DFT results

Task: estimate the r2SCAN ΔSCF result for a Zn atom (neighbours O at 1.98, 1.99 and 2.01 Å; H at 1.61 Å; nearest metal Zn at 2.92 Å; 1.61 Å from the defect) at interstitial H (charge -1; as H on metal; nearest metals Zn at 1.6 Å, In at 2.0 Å, In at 2.7 Å, Zn at 2.7 Å and Zn at 2.8 Å) in indium zinc oxide (amorphous, 1 In per 1 Zn) (remark: not checked against measurements; a learned potential made the glass; usually not the lowest form at this charge; includes a lasting rearrangement of the glass; without the cell's charged background, about 0.2 eV higher per unit of positive charge).
Answer: Zn 2p core-level binding energy shift relative to the Zn average in the defect-free film 0.31 eV

Q: What does r2SCAN ΔSCF give for a Zn atom (with a share of the trapped electrons; neighbours O at 1.96 and 2.00 Å; H at 2.09 Å; nearest metal Zn at 2.46 Å; 1.55 Å from the defect) at an O vacancy holding one H (charge -1; as H on metal; the missing O was bonded to 4 Zn; nearest metals Zn at 1.6 Å, Zn at 1.8 Å, Zn at 2.1 Å, Zn at 2.3 Å and Zn at 3.1 Å) in amorphous Ga-Zn oxide (Ga:Zn = 1:5) (remark: not checked against measurements; a learned potential made the glass; it may ionize in a larger cell; metals trap two of the electrons, and in HSE06 such forms are almost never as stable as charge +1; without the cell's charged background, about 0.2 eV higher per unit of positive charge)?
A: The Zn 2p core-level binding energy shift relative to the Zn average in the defect-free film is 0.04 eV.

Task: estimate the LAK ΔSCF on r2SCAN geometries result for a Zn atom (with a share of the trapped electrons; neighbours O at 1.89, 1.90 and 2.01 Å; nearest metal In at 2.73 Å; 2.32 Å from the defect) at interstitial H (charge -1; as a hydroxyl; nearest metals Zn at 2.3 Å, Zn at 2.4 Å, Zn at 2.7 Å, In at 2.7 Å and In at 3.0 Å) in indium zinc oxide (amorphous, 2 In per 1 Zn) (remark: not checked against measurements; a learned potential made the glass; it may ionize in a larger cell; metals trap two of the electrons, and in HSE06 such forms are almost never as stable as charge +1; without the cell's charged background, about 0.2 eV higher per unit of positive charge).
Answer: Zn 2p core-level binding energy shift relative to the Zn average in the defect-free film -0.59 eV

Task: estimate the LAK ΔSCF on r2SCAN geometries result for a Zn atom (with a share of the trapped electrons; neighbours O at 1.99, 2.02 and 2.03 Å; nearest metal Zn at 2.61 Å; 1.51 Å from the defect) at an O vacancy (charge 0; the missing O was bonded to 4 Zn; nearest metals Zn at 1.5 Å, Zn at 1.6 Å, Zn at 1.9 Å, Zn at 2.2 Å and Zn at 3.1 Å) in gallium zinc oxide (amorphous, 1 Ga per 2 Zn) (remark: not checked against measurements; a learned potential made the glass).
Answer: Zn 2p core-level binding energy shift relative to the Zn average in the defect-free film 0.17 eV